Simulation summary

| Formula | Space group | System | Method | Remark | Result |
|---|---|---|---|---|---|
| Cs₃K₂AuAs₂ | R3̄m | (112̄0) slab, 8.9 Å film | r2SCAN meta-GGA | - | valence band maximum below the vacuum level 2.21 eV |
| Sr₂CaPd₃Sb₄ | C222 | - | HISS | - | electronic density of states near the Fermi level (within about 0.4 eV) 0.347 states/eV per atom |
| LiInF₃ | P1̄ | (010) slab, 9.5 Å film | HSE06 hybrid DFT | doubtful | work function Φ 5.55 eV |
| ordered In₀.₆₂₅Ga₀.₃₇₅Te₀.₅Se₀.₅ | Cm | two-dimensional structure, 1 layer | DFT-LDA | doubtful | electron affinity 4.41 eV |